## bare NiSi(010), in the setting Pnma, whose b is the shortest axis, surface Ni atom (bonded to 5 Si, and to Cl of the adsorbate; level with the adsorbate-free surface's top heavy atom) beside reacted SnCl4 (split into Cl2Sn (on Ni and Si) and 2 × Cl (on Si)), coverage 0.89 per nm²
RPBE ΔSCF on r2SCAN+rVV10 geometries results
remark: its lab check passed, but had no case like this; the thin slab distorts; the surface is metastable, as it has a lower form; other products may be lower
Ni 2p3/2 CLS relative to the substrate component: -1.16 eV